Simulation summary

G0W0@r2SCAN gives A-lanthanum oxide (start: r²SCAN) an energy difference between the lowest direct and fundamental quasiparticle gaps (G₀W₀, r²SCAN starting point) of 0.15 eV.
G0W0@r2SCAN predicts that Lu2GeO5 [C2/c] (start: r²SCAN) has an energy difference between the lowest direct and fundamental quasiparticle gaps (G₀W₀, r²SCAN starting point) of 0.00 eV.